* lead dioxide (PbO$_2$) in Pnma, No. 62: vdW-DF3-opt1 (remark: doubtful: the average over energy may be far from the value at the Fermi level itself, and can even change the other way) density of states within about 0.4 eV of the Fermi level 0.578 states/eV per atom
* Mg$_2$La$_3$Pt$_2$AuIn in Amm2, No. 38, neutral Mg-on-In antisite defect, periodic cell with 36 atoms: DFT (PBEsol) density of states within about 0.4 eV of the Fermi level 0.692 states/eV per atom
* Cu$_2$HgSnSe$_2$Te$_2$ in Fmm2, No. 42, neutral Se-on-Te antisite defect, periodic cell with 32 atoms: DFT (PBEsol) density of states within about 0.4 eV of the Fermi level 0.179 states/eV per atom
* Mo5Ag in C2/m, neutral Mo vacancy (site 2 of 3), 36-atom cell: BEEF-vdW density of states within about 0.4 eV of the Fermi level 0.757 states/eV per atom
* MgLa2Pd2 in P4/mbm: SG4 density of states within about 0.4 eV of the Fermi level 0.710 states/eV per atom
* CaAu$_8$Al$_4$ in C2/m, No. 12, substitutional Si on the Al site, 1 in every 8 substituted: MS1 density of states within about 0.4 eV of the Fermi level 0.300 states/eV per atom
* Ti$_4$Zn in I4/mmm, No. 139: HISS density of states within about 0.4 eV of the Fermi level 0.703 states/eV per atom
* In7Sn2 in P-31m, Pb substituting for Sn, 1 in 6: r2SCAN-L density of states within about 0.4 eV of the Fermi level 0.484 states/eV per atom
* Ru3Rh in P-6m2, Ag substituting for Ru (site 3 of 5), 11.1% Ag: HSE06 hybrid DFT density of states within about 0.4 eV of the Fermi level 0.693 states/eV per atom
* ScPd2Zn3 in P6/mmm, Pt substituting for Pd, 25% Pt: DFT-LDA density of states within about 0.4 eV of the Fermi level 0.541 states/eV per atom
* Sc$_5$ZrRu$_6$ in C2/m, No. 12, substitutional Y on the Sc site (site 3 of 3), 1 in every 10 substituted: DFT (PBEsol) density of states within about 0.4 eV of the Fermi level 0.797 states/eV per atom
* Hf6FeGe2 in P31m, neutral N interstitial, 27-atom cell: r2SCAN meta-GGA density of states within about 0.4 eV of the Fermi level 0.716 states/eV per atom
* LaCu$_4$P$_3$ in P4/mmm, No. 123, substitutional O on the P site (4-fold site), 1 in every 12 substituted: r2SCAN meta-GGA density of states within about 0.4 eV of the Fermi level 0.342 states/eV per atom
* MoSiGe in Cmmm, No. 65: LAK density of states within about 0.4 eV of the Fermi level 0.113 states/eV per atom
* bismuth ferrite (BiFeO$_3$) in R$\bar{3}$c, No. 167: WC density of states within about 0.4 eV of the Fermi level 0.560 states/eV per atom, spin polarisation near the Fermi level -52.31 %, largest spin moment on one atom 3.363 μB; vs experiment: BiFeO3 (perovskite, R3c): ordered moment 3.7 μB (for Fe, neutron diffraction)
* InVCGe, two-dimensional crystal: MS2 density of states within about 0.4 eV of the Fermi level 0.516 states/eV per atom
* Pt$_2$Sn$_3$ in P6$_3$/mmc, No. 194: HLE17 density of states within about 0.4 eV of the Fermi level 0.354 states/eV per atom
* PdNiCuGa in I$\bar{4}$m2, No. 119, substitutional Sn on the Ga site, 1 in every 8 substituted: r2SCAN meta-GGA density of states within about 0.4 eV of the Fermi level 0.334 states/eV per atom
* TaMo$_4$ in I4/mmm, No. 139, neutral vacant Ta site, periodic cell with 25 atoms: r2SCAN meta-GGA density of states within about 0.4 eV of the Fermi level 0.624 states/eV per atom
* ScRuSi in P$\bar{6}$2m, No. 189: r2SCAN meta-GGA density of states within about 0.4 eV of the Fermi level 0.262 states/eV per atom
* KEuSiS$_4$ in P2$_1$/m, No. 11: HSE06 hybrid DFT density of states within about 0.4 eV of the Fermi level 0.205 states/eV per atom, spin polarisation near the Fermi level 89.16 %, largest spin moment on one atom 6.340 μB
* NbW2MoS8 in Imm2, Sb substituting for W, 1 in 4: r2SCAN+SOC density of states within about 0.4 eV of the Fermi level 0.343 states/eV per atom
* Ta$_6$CoSn$_2$ in P31m, No. 157, neutral interstitial H, periodic cell with 27 atoms: HSEsol density of states within about 0.4 eV of the Fermi level 0.414 states/eV per atom
* Ga$_8$As$_3$Sb$_5$ in Pm, No. 6, neutral vacant Ga site (site 3 of 8), periodic cell with 32 atoms: DFT (PBEsol) density of states within about 0.4 eV of the Fermi level 0.285 states/eV per atom